{"formula": "B2 PdCu", "sg": "Pm-3m", "case": "Rh substituting for Cu, 1 in 16", "xc": "PBEsol", "substitution energy [eV]": 1.06}
{"formula": "In2NP", "sg": "P3m1", "case": "N-site S (S_N) (site 1 of 3), 1-in-9 replacement", "xc": "LDA", "remark": "doubtful: it includes the strain energy of another functional's geometry", "substitution energy [eV]": -1.37}
{"formula": "Rb2VCl5Br", "sg": "I4mm", "case": "vanadium-site Cr (Cr_V), 1-in-4 replacement", "xc": "PBEsol", "substitution energy [eV]": 0.94}
{"formula": "AlB2-type MgB2", "sg": "P6/mmm", "case": "Co substituting for Mg, 1 in 8", "xc": "PBEsol", "substitution energy [eV]": 0.35}
{"formula": "A15 Nb3Ir", "case": "Bi substituting for Ir, 1 in 8", "xc": "r2SCAN", "substitution energy [eV]": 2.72}
{"formula": "Mn5B2Ge", "sg": "Fmmm", "case": "B-site S (S_B), 1-in-8 replacement", "xc": "PBEsol", "substitution energy [eV]": 1.07}
{"formula": "Mo2Ru3Ni3", "sg": "P-6m2", "case": "Ag substituting for Ru, 1 in 9", "xc": "HSE06", "substitution energy [eV]": 1.72}
{"formula": "La2Cu2O5", "sg": "Pbam", "case": "Zn substituting for Cu, 1 in 8", "xc": "r2SCAN", "substitution energy [eV]": -1.26}
{"formula": "Ti2Ta2C3", "sg": "P-1", "case": "Sn substituting for Ta, 1 in 8", "xc": "r2SCAN", "substitution energy [eV]": 5.22}
{"formula": "intermetallic WCrMn4", "sg": "F-43m", "case": "Cr-site Cu (Cu_Cr), 1-in-4 replacement", "xc": "SOGGA11", "substitution energy [eV]": 0.50}
{"formula": "ordered Hf0.5Zr0.5As0.5P0.5", "sg": "P63mc", "case": "Zr-site Na (Na_Zr), 1-in-8 replacement", "xc": "optB88-vdW", "remark": "doubtful: it includes the strain energy of another functional's geometry", "substitution energy [eV]": 2.43}
{"formula": "HfW2TiSi4", "sg": "Pm", "case": "Sb substituting for Si (site 1 of 4), 1 in 16", "xc": "LDA", "remark": "doubtful: it includes the strain energy of another functional's geometry", "substitution energy [eV]": 2.59}
{"formula": "Pd5AgSi (palladium silver silicide)", "sg": "P4/mmm", "case": "Ag-site Cd (Cd_Ag), 1-in-4 replacement", "xc": "HSE06", "substitution energy [eV]": -1.16}
{"formula": "Sc4As3Te", "sg": "P63/mmc", "case": "As-site Ni (Ni_As) (site 1 of 2), 1-in-18 replacement", "xc": "HSE06", "substitution energy [eV]": 3.94}
{"formula": "Rb4AuICl2", "sg": "P2/m", "case": "Cl-site O (O_Cl) (site 2 of 2), 1-in-8 replacement", "xc": "r²SCAN+D3(BJ)-ATM", "remark": "doubtful: it includes the strain energy of another functional's geometry", "substitution energy [eV]": 3.21}
{"formula": "B2 ruthenium aluminide", "case": "Al-site Pt (Pt_Al), 1-in-16 replacement", "xc": "HSE06", "substitution energy [eV]": 1.88}